DFT results

[DFT (PBEsol)] hexagonal ordered MgW0.5Mo0.5N2 [No. 187]: hole effective mass m_h* harmonically averaged over directions = 0.389 m0
[HSE06+D3] C20H17ClN2O4 [P1] (remark: doubtful): hole effective mass m_h* harmonically averaged over directions = 7.045 m0
[DFT (PBEsol)] orthorhombic BSc3N4 [No. 44]: hole effective mass m_h* harmonically averaged over directions = 0.689 m0
[BEEF-vdW] monoclinic LiAgPbSe2 [No. 13]: hole effective mass m_h* harmonically averaged over directions = 0.614 m0
[MS2] SiSn [I-4]: hole effective mass m_h* harmonically averaged over directions = 0.166 m0
[DFT (PBEsol)] trigonal YTiTaO6 [No. 163] (remark: doubtful): hole effective mass m_h* harmonically averaged over directions = 1.746 m0
[mBEEF] cubic Kr [No. 225], at a pressure of 4 GPa (remark: doubtful): hole effective mass m_h* harmonically averaged over directions = 1.334 m0
[r²SCAN+D3(BJ)] W3MoS8 [Imm2], -1% biaxial strain in the (010) plane: hole effective mass m_h* harmonically averaged over directions = 0.710 m0, E_strained − E_unstrained = 3.665 meV per atom, half-trace of the in-plane stress tensor (compression negative) = -3.192 GPa
[optB88-vdW] C6H9BrN2Se2 [C2/c], on the lattice of C6H9BrN2S2 (remark: doubtful): hole effective mass m_h* harmonically averaged over directions = 2.946 m0
[mTASK] orthorhombic C5H10CdN4O4S2 [No. 19]: hole effective mass m_h* harmonically averaged over directions = 6.380 m0
[hybrid DFT (HSE06)] rhombohedral LiYTi2O6 [No. 146], -0.5% [11-20] uniaxial strain (remark: doubtful): hole effective mass m_h* harmonically averaged over directions = 5.901 m0
[DFT (r2SCAN)] tetragonal PbGeSi4N8 [No. 82]: hole effective mass m_h* harmonically averaged over directions = 1.471 m0
[WC] tetragonal Na2PbSiSe4 [No. 121]: hole effective mass m_h* harmonically averaged over directions = 0.674 m0
[DFT (r2SCAN)] tetragonal YVSe4 [No. 88]: hole effective mass m_h* harmonically averaged over directions = 1.135 m0
[DFT (LDA)] monoclinic C6H4ClNO [No. 4], at a pressure of 0.5 GPa (remark: doubtful): hole effective mass m_h* harmonically averaged over directions = 5.536 m0
[GFN1-xTB (tight binding)] 4H-GeC [No. 186], -1.5% [0001] uniaxial strain: hole effective mass m_h* harmonically averaged over directions = 0.515 m0, E_strained − E_unstrained = 2.979 meV per atom, uniaxial stress σ (positive in tension) = -5.143 GPa
[DFT (r2SCAN)] trigonal HgBe3S3Te [No. 156]: hole effective mass m_h* harmonically averaged over directions = 0.362 m0
[PBEsol+D3] trigonal In3Al3P4As2 [No. 156], +3% biaxial strain parallel to (0001), zero out-of-plane strain: hole effective mass m_h* harmonically averaged over directions = 0.187 m0
[EV93] monoclinic Ge2H2Cl4 [No. 14] (remark: doubtful): hole effective mass m_h* harmonically averaged over directions = 9.324 m0
[DFT (r2SCAN)] monoclinic ordered Cd2Sn0.5Si0.5O4 [No. 10], at a pressure of 6 GPa (remark: doubtful): hole effective mass m_h* harmonically averaged over directions = 5.147 m0
[HSE06+D3] rhombohedral Se [No. 148], at a pressure of 1.5 GPa (remark: doubtful): hole effective mass m_h* harmonically averaged over directions = 1.530 m0; vs lab value: Se (trigonal, P3121) at ambient pressure: hole mass 1.4 m_e (density-of-states)
[AM05] monoclinic CuAlSSe [No. 7], P1 chemical order, 50% hetero-pairs: hole effective mass m_h* harmonically averaged over directions = 0.640 m0
[TASK] tetragonal CS2 [No. 136] (remark: doubtful): hole effective mass m_h* harmonically averaged over directions = 1.379 m0
[vdW-DF-cx] rhombohedral CdSnBr6 [No. 148]: hole effective mass m_h* harmonically averaged over directions = 0.559 m0